{"formula": "ReAlGe", "sg": "P4/nmm", "xc": "DFT-r2SCAN", "mass per unit volume [g/cm3]": 11.04, "E_compound − E_competing phases [meV atom⁻¹]": 32, "crystal binding energy relative to isolated atoms [eV atom⁻¹]": 5.23}
{"formula": "theta-AlF3", "xc": "DFT-r2SCAN", "mass per unit volume [g/cm3]": 2.98, "E_compound − E_competing phases [meV atom⁻¹]": 23, "crystal binding energy relative to isolated atoms [eV atom⁻¹]": 5.40, "lab value": "AlF3 (R-3c): density 3.07 g/cm³ (288 to 298 K), cohesive energy 5.35 eV per atom (heats of formation)"}
{"formula": "V2As24O41", "sg": "P222", "xc": "DFT-r2SCAN", "mass per unit volume [g/cm3]": 4.90, "E_compound − E_competing phases [meV atom⁻¹]": 168, "crystal binding energy relative to isolated atoms [eV atom⁻¹]": 4.13}
{"formula": "Ca2PtN2", "sg": "I4/mmm", "xc": "DFT-r2SCAN", "mass per unit volume [g/cm3]": 6.27, "E_compound − E_competing phases [meV atom⁻¹]": -13, "crystal binding energy relative to isolated atoms [eV atom⁻¹]": 4.74}